| formula | symmetry | case | method | remark | result |
|---|---|---|---|---|---|
| (101)-oriented tetragonal strontium rhodium tin antimonide Sr$_2$Rh$_4$Sn$_3$Sb surface | P-4m2 | top layer half a plane of Sr, then RhSb and, on the other side, top layer half a plane of Sr, then RhSn | r2SCAN meta-GGA | - | mean surface energy 1.07 J/m²; mean tensile surface stress averaged over directions 1.3 N/m |
| orthorhombic calcium arsenide Ca$_4$As$_3$ | Pbam | H at an interstitial site (H$_{i}$), optimal growth conditions for forming the defect | r2SCAN+rVV10 with HSE06 band edges | - | formation energy with Fermi level at valence band top (charge +1) 0.47 eV; formation energy with Fermi level at valence band top (charge -1) 1.96 eV; formation energy with Fermi level at valence band top (charge -2) 3.18 eV |
| monoclinic barium titanium sulfide Ba$_2$TiS$_4$ | P2$_1$/m | Nb at the Ti position (Nb$_{Ti}$) | HSE06 hybrid DFT | further charges may be stable | transition level above valence band (+1/0) 2.44 eV; transition level below conduction band (+1/0) 0.86 eV |
| (101)-oriented tetragonal silver indium gallium selenide Ag$_2$InGaSe$_4$ surface | I-4 | top layer Se, then Ga, Se and In, from the bulk band edges | r2SCAN+rVV10 | - | electron affinity 5.11 eV |